We ran r2SCAN meta-GGA on AlInAg₂Se₂S₂ in C2 and found that its lattice thermal conductivity κa at room temperature from r2SCAN BTE calculations is 0.55 W/(m K), its r2SCAN lattice thermal conductivity κL in the b direction at room temperature from the phonon Boltzmann equation is 0.45 W/(m K), its κL along c at room temperature (r2SCAN-BTE) is 0.64 W/(m K), its phonon MFP at 50% of cumulative κL at room temperature from the Boltzmann transport equation with r2SCAN is 5.4 nm, its Tr(κL)/3 of the isotopically pure material at room temperature (BTE, r2SCAN functional) is 0.54 W/(m K) and its 4-phonon to total scattering rate ratio for heat-carrying modes (phonon BTE, r2SCAN, 300 K) is 36.0 %. We ran r2SCAN+rVV10 on the scandium bismuth selenide Sc₂BiSe in P6̄m2 and found that its net magnetic moment μ is 0.00 μB per atom. When the aluminum vanadium oxide Al₂VO₅ in C2/c is calculated with r2SCANh, the computed smallest valence-to-conduction band separation at the same k-point is 2.50 eV, the ρ_calc is 4.22 g/cm³ and the energy above the lowest-energy combination of other phases is 36 meV atom⁻¹. When the scandium gallium sulfide ScGa₂S₄ in R3̄m is calculated with anisotropic Eliashberg theory in r2SCAN, the superconducting transition temperature from anisotropic Eliashberg theory with the r2SCAN functional is 4.4 K. When the lithium osmium fluoride LiOsF₆ in R3̄ (wavelength: 193) is calculated with HSE06 hybrid DFT, the index of refraction at λ = 193 nm (HSE06) is 2.48 and the optical birefringence at a wavelength of 193 nm based on the HSE06 electronic structure is 0.132. We ran HSE06 hybrid DFT on InCu₂BSe₄ in I4̄ and found that its computed VBM–CBM gap is 1.71 eV. When the lanthanum zinc arsenide LaZn₃As₃ in Pnma is calculated with r2SCAN meta-GGA, the K0 is 70 GPa. When the Ca-Cu-Ga compound CaCuGa₄ in Cmcm is calculated with r2SCAN meta-GGA, the net magnetic moment μ is 0.00 μB per atom. We ran the bands' velocities (r2SCAN, with PBEsol's spin-orbit correction) on Nb3Te in Pm-3n and found that its plasma energy ħω_p (r2SCAN) is 4.53 eV. When the iron iridium oxide FeIrO₄ in P2/c is calculated with r2SCAN+U, the ρ_calc is 8.27 g/cm³, the energy above the lowest-energy combination of other phases is 56 meV atom⁻¹ and the density of states at the Fermi energy is 0.38 per eV per atom. We ran HSE06 hybrid DFT on GeS₂ in Ibam and found that its computed VBM–CBM gap is 3.03 eV. Experimentally, GeS2 (amorphous) has an optical gap of 3.15 eV. When HgCd4S5 in I-4 is calculated with r2SCAN meta-GGA, the modulus of rigidity (G) is 17 GPa and the Young modulus is 46 GPa. When the gold aluminum telluride AuAlTe₂ in I4̄2d (temperature: 300, grain: 20, mass of: Au, mass: 107.9) is calculated with Boltzmann equation in r2SCAN+rVV10, with Au's mass set to 107.9, the mean fractional linewidth ⟨Γ/ω⟩ at room temperature from the phonon BTE (r2SCAN, one element assigned a different mass) is 12.99 %. When the niobium iron boride NbFeB in P6̄2m is calculated with r2SCAN meta-GGA, the maximum on-site magnetic moment is 1.82 μ_B, the μ_0M_s is 0.13 T, the magnitude of the spin polarisation of the Fermi-level density of states is 28 % and the energy advantage of parallel spin alignment over the best alternative arrangement is -129 meV per magnetic atom. We ran r2SCAN's bands fitted to HSE06's (with spin-orbit coupling) on chalcopyrite CuBS₂ (temperature: 600, bands: hse06, doping: 21) and found that its HSE06+SOC band gap of the bands used (negative for band overlap) is 2.76 eV. When the mercury beryllium telluride Hg₃BeTe₄ in I4̄2m (temperature: 600, bands: hse06, carriers: holes, doping: 19) is calculated with phonons at Γ and the response to a field (r2SCAN+rVV10), the static dielectric constant εs (AMSET input) is 19.2 and the effective polar phonon energy is 12 meV. We ran r2SCAN meta-GGA on the Cs-Au-Tl compound Cs₃Au₆Tl₅ in Immm and found that its ΔHf is -0.20 eV per atom. When the cesium hafnium oxide Cs₂HfO₃ in Cmcm is calculated with r2SCAN meta-GGA, the net magnetic moment μ is 0.00 μB per atom. We ran DFT (PBEsol) on the yttrium niobium silicide YNbSi in P4/nmm and found that its V/N is 20.2 Å³ per atom. When Tm3Ru in Pnma is calculated with r2SCAN meta-GGA, the ΔHf is -0.41 eV per atom. When CoOs3 in Pmmm is calculated with r2SCAN meta-GGA, the ρ_calc is 19.04 g/cm³, the energy above the lowest-energy combination of other phases is 474 meV atom⁻¹, the E_coh per atom is 6.80 eV per atom and the density of states at the Fermi energy is 0.86 per eV per atom. When Hg2Cd2ZnSe5 in C2 is calculated with r2SCAN+rVV10, the ρ_calc is 6.61 g/cm³, the energy above the lowest-energy combination of other phases is 16 meV atom⁻¹ and the E_coh per atom is 2.48 eV per atom. We ran r2SCAN meta-GGA on BeAg₂GeO₄ in Pc and found that its net magnetic moment μ is 0.00 μB per atom. We ran MPB, on r2SCAN+rVV10 with the gap of HSE06 on GaAg₂BS₄ in I4̄ and found that its minimum center-to-center spacing of two waveguides at a wavelength of 1550 nm is 1564 nm. We ran r2SCAN meta-GGA on the yttrium copper germanide Y₂Cu₂Ge₃ in Cmcm and found that its ΔHf is -0.68 eV per atom. We ran r2SCAN+rVV10 on Sc₄SbTe₃ in Cmmm and found that its K0 is 69 GPa. When Mg2Ga2Te2Se3 in P-3m1 (carriers: holes) is calculated with PBEsol, with HSE06's band energies, the μh (best axis, full matrix elements) is 70 cm² V⁻¹ s⁻¹, the hole mobility μh in the ab plane is 70 cm² V⁻¹ s⁻¹, the c-axis hole mobility (tetragonal, trigonal or hexagonal crystal) is 17 cm² V⁻¹ s⁻¹, the weighted hole mobility μ(m*_DOS/me)^(3/2) is 22 cm² V⁻¹ s⁻¹, the momentum relaxation time τm for holes is 18 fs and the absolute value of the Seebeck coefficient S at p = 10¹⁸ cm⁻³ (p-type, same model) is 370 μV/K. When BaGe₄O₉ in P321 is calculated with r2SCAN meta-GGA, the K0 is 99 GPa. When the yttrium rhodium sulfide Y₆RhS₅ in C2/m is calculated with r2SCAN meta-GGA, the r2SCAN electron-phonon resistivity at room temperature in the lowest-resistivity direction is 87.93 μΩ·cm. When orthorhombic perovskite ZrCaS₃ is calculated with r2SCAN+rVV10, the lattice thermal conductivity κa at room temperature from r2SCAN BTE calculations is 2.40 W/(m K), the r2SCAN lattice thermal conductivity κL in the b direction at room temperature from the phonon Boltzmann equation is 2.34 W/(m K), the κL along c at room temperature (r2SCAN-BTE) is 2.17 W/(m K), the phonon MFP at 50% of cumulative κL at room temperature from the Boltzmann transport equation with r2SCAN is 21.3 nm, the Tr(κL)/3 of the isotopically pure material at room temperature (BTE, r2SCAN functional) is 2.32 W/(m K) and the 4-phonon to total scattering rate ratio for heat-carrying modes (phonon BTE, r2SCAN, 300 K) is 11.6 %. When Zn₃TeS₂ in Cc is calculated with r2SCANh, the low-frequency dielectric constant is 9.2. When the Ca-Mg-Pd compound Ca₂MgPd₂ in Immm (wavelength: 633, thickness: 10) is calculated with DFT (PBEsol), the minimum plasma energy over polarizations is 4.40 eV, the ratio of the second-largest to the largest principal plasma energy is 0.96, the reflectivity at 633 nm is 62 %, the plasmonic FOM (−Re ε/Im ε) at 633 nm is 0.70, the CIE L* is 76 and the a* is 9.